DFT (PBE) predicts that the (11-20) surface of In2NSb (R3m) (3.9 Å film) has an ionization potential (IP) of 4.74 eV.

RPBE gives PbGeCl$_4$ (Pmn2$_1$) a directional harmonic mean hole mass ⟨1/m$_h$*⟩⁻¹ of 2.829 m₀.

DFT (LDA) predicts that $\mathrm{Zn_{Ga}}$ in GaAs (P$\bar{3}$m1) (1-in-18 replacement) has a density of states within about 0.4 eV of the Fermi energy of 0.480 states/eV per atom.

MACE-MPA-0 (machine-learned potential) predicts that GaAl$_4$P$_4$As (Cm) has a Voigt–Reuss–Hill shear modulus of 42.90 GPa, a Young's modulus (Voigt–Reuss–Hill average) of 111.3 GPa, a Voigt-Reuss-Hill Poisson ratio ν$_{VRH}$ of 0.297, a calculated Vickers hardness (empirical relation) of 6.478 GPa, a longitudinal sound speed in the polycrystalline material of 7.109 km/s and a polycrystalline transverse sound velocity of 3.817 km/s.

DFT (PBEsol) predicts that MgS (P6$_3$mc) has a calculated VBM–CBM gap of 3.32 eV.

DFT (PBEsol) predicts that a (10$\bar{1}$0)-oriented surface of CoAg (R$\bar{3}$m) (5.4 Å thin film) has a net magnetization of 0.88 μ_B/atom.

LAK predicts that Cs$_2$Rb$_2$Au$_7$Sn$_2$ (R3m) has a calculated VBM–CBM gap of 0.00 eV.

MACE-MPA-0 (machine-learned potential) predicts that $\mathrm{Ti_{Hf}}^{×}$ (site 1 of 3) in Hf$_4$Ti$_2$SiGeO$_{16}$ (P$\bar{4}$m2) (24-atom cell, chemical potentials of the pure elements) has a formation energy of 3.08 eV.

AM05 gives MgCd$_4$HgSe$_6$ (Cm) a ΔE$_f$ of -0.63 eV/atom.

rev-vdW-DF2 predicts that $\mathrm{V_{Te}}^{×}$ (site 3 of 3) in ordered WSe$_{0.5}$Te$_{1.5}$ (P3m1) (24-atom cell, chemical potentials of the pure elements) has a formation energy of 2.48 eV.

DFT (PBEsol) predicts that the (11-20) surface of Cd5SeTe4 (R3m) (6.8 Å film) has an electron affinity (EA) of 3.87 eV.

MACE-MPA-0 (machine-learned potential) gives Cu$_2$InAlO$_4$ (P$\bar{3}$m1) a B$_0$ of 130 GPa.

r2SCAN+SOC gives $\mathrm{I_{Te}}$ (next to 1 Hf and 2 Ta) in HfTaTe$_4$ (P2/m) (25% I substitution) a density of states within about 0.4 eV of the Fermi energy of 0.596 states/eV per atom.

DFT (PBEsol) gives a (110)-oriented surface of RuCoSi$_2$ (P4/mmm) (4.1 Å thin film) a surface energy of 1.68 J/m^2.

DFT (PBE) predicts that a (11$\bar{2}$0)-oriented surface of WC-type NbN (P$\bar{6}$m2) (10.3 Å thin film) has a density of states within about 0.2 eV of the Fermi energy of 0.462 states/eV per atom.

HSEsol predicts that a sheet of GeBiSbTe4 (remark: doubtful) has an ionization potential (IP) of 4.76 eV.

DFT (PBEsol) gives a thin film exposing the (101) face of NiFe (~10 Å thick ({111} of the parent cubic lattice), outermost Fe replaced by Ru) a work function of 5.33 eV.

DFT (PBEsol) predicts that the (010) surface of PtNiSi2 (Pmn21) (10.8 Å film) (remark: doubtful: it includes the strain energy of another functional's geometry) has a surface energy of 2.05 J/m^2.

DFT (PBEsol) predicts that BaCaMoWO$_8$ (I$\bar{4}$) has a ΔE$_f$ of -2.62 eV/atom.

PBE+D3 predicts that $\mathrm{C_{i}}^{×}$ in Ge$_3$C (P6$_3$mc) (Ge-rich limit, 32-atom supercell) (remark: doubtful: it includes the strain energy of another functional's geometry) has a formation energy of 0.37 eV.

DFT (LDA) gives a neutral Si vacancy (next to 1 Ge and 3 Sn) in Sn2GeSi (P3m1) (32-atom cell) a density of states within about 0.4 eV of the Fermi energy of 0.231 states/eV per atom.

AM05 gives $\mathrm{V_{Si}}^{×}$ (7-fold site) in FePdSi$_4$ (R$\bar{3}$m) (24-atom cell, chemical potentials of the pure elements) (remark: doubtful: it includes the strain energy of another functional's geometry) a formation energy of 1.67 eV.

DFT (PBE) gives SrPbS$_2$O$_6$ (Pm) an ε$_∞$ (isotropic average) of 3.696 and a n$_{avg}$ (long-wavelength limit, mean over directions) of 1.923.

DFT (PBE) gives a (11$\bar{2}$0)-oriented surface of ordered InP$_{0.5}$As$_{0.5}$ (R3m) (8.6 Å thin film) an ionization potential (IP) of 5.07 eV.

GLLB-SC predicts that an isolated sheet of 4H-GaSe (1 monolayer) has a directional harmonic mean hole mass ⟨1/m$_h$*⟩⁻¹ of 2.933 m₀.

DFT (PBEsol) gives the (010) surface of BaCuF4 (Cmc21) (21.4 Å film) a work function of 5.87 eV.

MS2 gives a neutral Pd vacancy in Sr2PdO3 (Immm) (under +3.6% of biaxial strain in the (001) plane, 30-atom cell) (remark: doubtful) a net magnetic moment of the simulation cell (spin only) of 1.996 Bohr magnetons and a largest local magnetic moment (spin contribution) of 0.330 Bohr magnetons.

r2SCAN+SOC predicts that $\mathrm{Cd_{Al}}$ in Al (Fm$\bar{3}$m) (1-in-27 replacement) (remark: doubtful) has a substitution energy of 0.67 eV.

revPBE predicts that CdZn3S2Se2 (P3m1) has an electron effective mass of 0.12 m₀.

DFT (LDA) predicts that a (11$\bar{2}$0)-oriented surface of ordered Ga$_{0.25}$Al$_{0.75}$As (R3m) (8.0 Å thin film) has a mean nearest-neighbour (NN) spacing of 2.417 angstrom, a geometric slab thickness excluding atomic radii of 6.485 angstrom and a minimum nearest-neighbour distance of 2.402 angstrom.

DFT (PBEsol) gives a (11$\bar{2}$0)-oriented surface of Si$_3$GeSn$_2$ (P3m1) (8.3 Å thick hydrogen-passivated film) an electron affinity (EA) of 3.45 eV.

HSE06@PBE gives a thin film exposing the (110) face of Na$_2$Se (thickness ≈ 10 Å, Ag substituted for the outermost Na) a calculated minimum vertical band gap of 1.344 eV.